{"formula": "the gas-phase ion-pair formation e⁻ + MoCl3(NEtMe) → MoCl2(NEtMe)⁺ (rearranged) + Cl⁻ + e⁻", "xc": "PBE0-D3(BJ)//ωB97X-D3(BJ)", "remark": "not checked against measurements", "thermochemical reaction threshold ΔE(0 K) [eV]": 7.47}
{"formula": "self-trapped hole center in the peroxide configuration (q = +2) in a-InGaZnO4 (quench rate 3 K ps⁻¹)", "case": "on atoms within a few Å of an O site at the top of the valence band, originally bonded to Ga at 1.86 Å, Zn at 2.01 Å, Ga at 2.08 Å, Zn at 2.16 Å", "xc": "DD-PBE0", "remark": "a learned potential made the glass; not checked against measurements, and a related check on crystals missed; a single hole may be bound too weakly; one site in one model; includes a lasting rearrangement of the glass", "effective electron–electron correlation energy U [eV]": -0.25}
{"formula": "monoclinic (P21/c) Hf0.5Zr0.5O2", "case": "clamped to the polar phase's (001) plane at -2% biaxial strain, in its own lowest orientation, one quasi-random Hf16Zr16O64 cell", "xc": "r2SCAN+rVV10", "remark": "not checked against measurements", "average clamped static dielectric constant": 17.6, "static permittivity normal to the film at fixed strain, with its long axis along the film's normal and its twofold axis in the film's plane": 15.1, "average ion-clamped dielectric constant ε_∞": 4.77, "lowest principal low-frequency permittivity at constant strain, electronic plus ionic": 14.8, "intermediate principal static κ at fixed strain": 18.5, "largest principal static ε_r at constant strain": 19.6}
{"formula": "rutile TiO2 with 5 Hf for Ti in 8 formula units", "case": "one quasi-random cell, stress-free, space group Imm2", "xc": "r2SCAN+rVV10", "remark": "not checked against measurements", "relative contribution of O orbitals to the VB edge": 0.99, "fraction of Ti character at the bottom of the conduction band": 0.82, "fraction of Hf character at the bottom of the conduction band": 0.09, "fraction of O character at the bottom of the conduction band": 0.09}